compound  symmetry  case  method  remark  result
wurtzite gallium nitride  -  complex of substitutional P on the N site and substitutional As on the N site, ground-state structure at each charge state q  HSE06  not checked against measurements  lowest principal elastic dipole moment at charge 0 (positive sign: defect expands the lattice) 37.9 eV; intermediate principal elastic dipole component, charge 0 (sign convention: positive = expansive) 39.1 eV; maximum eigenvalue of the elastic dipole tensor P$_{ij}$ for q = 0 (positive = expansive) 41.3 eV
wurtzite aluminum nitride  P6$_{3}$mc  complex of substitutional Li on the Al site and substitutional Ca on the Al site, ground-state structure at each charge state q  r²SCAN  not checked against measurements  lowest principal elastic dipole moment at charge -2 and E$_{F}$ = E$_{v}$ (positive sign: defect expands the lattice) 0.5 eV; intermediate principal value of the elastic dipole tensor (positive = expansive) for charge state -2, Fermi level at the VBM 30.6 eV; largest principal value of the elastic dipole tensor in charge state -2 with the Fermi level at the VBM (positive for lattice expansion) 31.4 eV
alpha-alumina  -  complex of substitutional Zn on the Al site and substitutional Y on the Al site, ground-state structure at each charge state q  HSEsol  the supercell may bias an open shell's anisotropy; not checked against measurements  lowest principal elastic dipole moment at charge +1 and E$_{F}$ = E$_{v}$ (positive sign: defect expands the lattice) 26.1 eV; intermediate principal value of the elastic dipole tensor (positive = expansive) for charge state +1, Fermi level at the VBM 29.8 eV; largest principal value of the elastic dipole tensor in charge state +1 with the Fermi level at the VBM (positive for lattice expansion) 35.3 eV
3C-silicon carbide  F$\bar{4}$3m  complex of antisite C on the Si sublattice and substitutional Al on the Si site, ground-state structure at each charge state q  HSE06  not checked against measurements  lowest principal elastic dipole moment at charge 0 (positive sign: defect expands the lattice) -12.8 eV; intermediate principal elastic dipole component, charge 0 (sign convention: positive = expansive) -7.4 eV; maximum eigenvalue of the elastic dipole tensor P$_{ij}$ for q = 0 (positive = expansive) -6.9 eV
zinc-blende gallium arsenide  F$\bar{4}$3m  Pt interstitial defect, ground-state structure at each charge state q  DD-r2SCAN  -  lowest principal elastic dipole moment at charge 0 (positive sign: defect expands the lattice) 7.9 eV; intermediate principal elastic dipole component, charge 0 (sign convention: positive = expansive) 7.9 eV; maximum eigenvalue of the elastic dipole tensor P$_{ij}$ for q = 0 (positive = expansive) 8.2 eV
diamond cubic silicon  -  complex of Te at a substitutional site and Bi at a substitutional site, ground-state structure at each charge state q  r²SCAN  -  lowest principal elastic dipole moment at charge +1 and E$_{F}$ = E$_{v}$ (positive sign: defect expands the lattice) 14.8 eV; intermediate principal value of the elastic dipole tensor (positive = expansive) for charge state +1, Fermi level at the VBM 14.8 eV; largest principal value of the elastic dipole tensor in charge state +1 with the Fermi level at the VBM (positive for lattice expansion) 19.9 eV
bixbyite yttrium oxide  -  Mn interstitial defect, most stable configuration on the diffusion path  PBEsol  depends on the cell's size; a rival form or path lies close; the supercell may bias an open shell's anisotropy; not checked against measurements  lowest principal elastic dipole moment at charge +3 and E$_{F}$ = E$_{v}$ (positive sign: defect expands the lattice) 7.4 eV; intermediate principal value of the elastic dipole tensor (positive = expansive) for charge state +3, Fermi level at the VBM 14.1 eV; largest principal value of the elastic dipole tensor in charge state +3 with the Fermi level at the VBM (positive for lattice expansion) 15.7 eV
beta-gallium oxide  C2/m  complex of substitutional Zn on the Ga site and substitutional Zn on the Ga site, ground-state structure at each charge state q  DD-r2SCAN  not checked against measurements  lowest principal elastic dipole moment at charge 0 (positive sign: defect expands the lattice) 3.4 eV; intermediate principal elastic dipole component, charge 0 (sign convention: positive = expansive) 8.3 eV; maximum eigenvalue of the elastic dipole tensor P$_{ij}$ for q = 0 (positive = expansive) 16.3 eV
monoclinic HfO2  P21/c  F on O's site next to La on Hf's site, in its lowest form at each charge  r²SCAN  the supercell may bias an open shell's anisotropy; not checked against measurements  lowest principal elastic dipole moment at charge +1 and E$_{F}$ = E$_{v}$ (positive sign: defect expands the lattice) 9.9 eV; intermediate principal value of the elastic dipole tensor (positive = expansive) for charge state +1, Fermi level at the VBM 19.1 eV; largest principal value of the elastic dipole tensor in charge state +1 with the Fermi level at the VBM (positive for lattice expansion) 26.6 eV
rhombohedral LaAlO3  R-3c  interstitial Mn, in the lowest form on its migration path  HSE06  rough, as the host's stress is far from linear; a rival form or path lies close; the supercell may bias an open shell's anisotropy; not checked against measurements  lowest principal elastic dipole moment at charge 0 (positive sign: defect expands the lattice) 10.2 eV; intermediate principal elastic dipole component, charge 0 (sign convention: positive = expansive) 16.0 eV; maximum eigenvalue of the elastic dipole tensor P$_{ij}$ for q = 0 (positive = expansive) 23.3 eV
monoclinic ZrO2  P21/c  Sc on Zr's site next to a vacancy of O, in its lowest form at each charge  r²SCAN  the supercell may bias an open shell's anisotropy; not checked against measurements  lowest principal elastic dipole moment at charge 0 (positive sign: defect expands the lattice) -4.7 eV; intermediate principal elastic dipole component, charge 0 (sign convention: positive = expansive) -1.9 eV; maximum eigenvalue of the elastic dipole tensor P$_{ij}$ for q = 0 (positive = expansive) -0.1 eV
diamond-cubic germanium  -  complex of S at a substitutional site and B at a substitutional site, ground-state structure at each charge state q  HSE06  -  lowest principal elastic dipole moment at charge +1 and E$_{F}$ = E$_{v}$ (positive sign: defect expands the lattice) -10.2 eV; intermediate principal value of the elastic dipole tensor (positive = expansive) for charge state +1, Fermi level at the VBM -10.2 eV; largest principal value of the elastic dipole tensor in charge state +1 with the Fermi level at the VBM (positive for lattice expansion) 1.5 eV
tetragonal germanium dioxide  -  Sb interstitial defect, most stable configuration on the diffusion path  HSE06  a rival form or path lies close; not checked against measurements  lowest principal elastic dipole moment at charge +3 and E$_{F}$ = E$_{v}$ (positive sign: defect expands the lattice) 41.6 eV; intermediate principal value of the elastic dipole tensor (positive = expansive) for charge state +3, Fermi level at the VBM 52.0 eV; largest principal value of the elastic dipole tensor in charge state +3 with the Fermi level at the VBM (positive for lattice expansion) 55.6 eV
hafnon (hafnium silicate)  -  complex of substitutional P on the Si site and substitutional P on the Si site, ground-state structure at each charge state q  r²SCAN  the pair may not be bound; not checked against measurements  lowest principal elastic dipole moment at charge +2 and E$_{F}$ = E$_{v}$ (positive sign: defect expands the lattice) -10.3 eV; intermediate principal value of the elastic dipole tensor (positive = expansive) for charge state +2, Fermi level at the VBM -2.7 eV; largest principal value of the elastic dipole tensor in charge state +2 with the Fermi level at the VBM (positive for lattice expansion) -2.5 eV